bare (101̄0)-oriented β-Si₃N₄ surface, C atom (bonded to 2 H, C and Zn; C-C 1.52 Å, C-Zn 2.07 Å) of intact adsorbed ZnEt2, coverage 0.76 per nm²
functional: r2SCAN on r2SCAN+rVV10 geometries
remark: at best metastable, as a reacted form is lower
Bader charge of C (ground state): -0.26 e
Bader charge of C (with the core hole, counting its charge): -0.99 e
adsorbate's gain of Bader electrons with the core hole (which overstates the charge transfer): 0.21

Si(100)-(2×1):Cl with Cl–Si–Si–Cl dimers, C atom (in C13H17HfO; bonded to 3 H and C; one of 2 alike) of reacted Hf(MeCp)2Me(OMe) (split into C13H17ClHfO (with Cl from the slab, with no bond to the surface) and CH3 (on Si)), coverage 0.42 per nm²
functional: r2SCAN on r2SCAN+rVV10 geometries
remark: other products may be lower
Bader charge of C (ground state): 0.13 e
Bader charge of C (with the core hole, counting its charge): -1.10 e
adsorbate's gain of Bader electrons with the core hole (which overstates the charge transfer): 0.06
range of the initial-state C 1s shifts over the like atoms (highest less lowest): 0.18 eV

zinc-blende GaAs, arsenic–carbon defect pair (As_Ga–C_As), charge -1, atom: C with 1 As at 2.05 Å and 3 Ga at 2.05 to 2.08 Å, part of the defect
functional: r²SCAN
Bader charge of C (ground state): -1.22 e

4H-SiC (space group P6₃mc, no. 186), magnesium–oxygen defect pair (Mg_Si–Oᵢ), 4H polytype, charge -2, on the Si site with 4 C at 1.88 to 1.89 Å and the C site with 4 Si at 1.88 to 1.90 Å
functional: r²SCAN
Bader charge of C (one atom 1.6 Å from the defect's centre): -1.46 e
Bader charge of C (mean over 2 atoms 2.3 Å from the defect's centre): -2.74 e
Bader charge of Si (one atom 2.5 Å from the defect's centre): 2.86 e
Bader charge of Si (mean over 3 atoms 2.8 Å from the defect's centre): 2.75 e
Bader charge of C (one atom 2.8 Å from the defect's centre): -2.76 e
Bader charge of Si (one atom 2.9 Å from the defect's centre): 2.74 e

α-cristobalite SiO2(101) with 4.9 single silanols per nm², C atom (in a molecule with no bond to the surface; bonded to 3 H and C) of intact adsorbed Si(nPr)(OMe)3, coverage 0.61 per nm²
functional: r2SCAN on r2SCAN+rVV10 geometries
Bader charge of C (ground state): 0.01 e
Bader charge of C (with the core hole, counting its charge): -1.10 e
adsorbate's gain of Bader electrons with the core hole (which overstates the charge transfer): 0.04

bare monoclinic HfO2(-111), C atom (in C2H6N; bonded to 3 H and N; one of 2 alike) of the adsorbed product of the step Ta(NMe2)5 → Ta(NMe2)4* + NMe2*, coverage 0.76 per nm²
functional: r2SCAN on r2SCAN+rVV10 geometries
remark: the product may have lower forms
Bader charge of C (ground state): 0.43 e
Bader charge of C (with the core hole, counting its charge): -0.72 e
adsorbate's gain of Bader electrons with the core hole (which overstates the charge transfer): 0.20
range of the initial-state C 1s shifts over the like atoms (highest less lowest): 0.19 eV

pristine aluminum (111) substrate, C atom (in CH3; bonded to 3 H, and to Al of the surface) of the adsorbed product of the step OMe* → O* + CH3* (earlier: OMe is adsorbed alone), coverage 0.91 per nm²
functional: r2SCAN on r2SCAN+rVV10 geometries
remark: the product may have lower forms
Bader charge of C (ground state): -0.73 e
Bader charge of C (with the core hole, counting its charge): -1.34 e
adsorbate's gain of Bader electrons with the core hole (which overstates the charge transfer): 0.33

hydroxylated α-Al₂O₃(0001) surface with 5.1 terminal and 5.1 bridging OH groups per nm², C atom (in C9H24HfN3; bonded to 2 H, N and C; one of 3 alike) of the adsorbed product of the step O-H* + Hf(NEtMe)4 → O-Hf(NEtMe)3* + HNEtMe, coverage 0.73 per nm²
functional: r2SCAN on r2SCAN+rVV10 geometries
remark: the product may have lower forms
Bader charge of C (ground state): 0.41 e
Bader charge of C (with the core hole, counting its charge): -0.71 e
adsorbate's gain of Bader electrons with the core hole (which overstates the charge transfer): 0.09
range of the initial-state C 1s shifts over the like atoms (highest less lowest): 0.25 eV

pristine ruthenium (0001) substrate, C atom (in C14H18Ru; bonded to 3 H and C; one of 2 alike) of reacted Ru(EtCp)2 (rearranged), coverage 0.99 per nm²
functional: r2SCAN on r2SCAN+rVV10 geometries
remark: other products may be lower; the hole is probably overscreened in this small cell; a charge-transfer final state, so the main line may lie higher
Bader charge of C (with the core hole, counting its charge): -1.12 e
adsorbate's gain of Bader electrons with the core hole (which overstates the charge transfer): 0.73

clean rutile TiO₂(110), C atom (in C2H5Zn; bonded to 3 H and C) of the adsorbed product of the step ZnEt2 → ZnEt* + Et*, coverage 0.87 per nm²
functional: r2SCAN on r2SCAN+rVV10 geometries
remark: the product may have lower forms
Bader charge of C (ground state): 0.04 e
Bader charge of C (with the core hole, counting its charge): -1.10 e
adsorbate's gain of Bader electrons with the core hole (which overstates the charge transfer): 0.14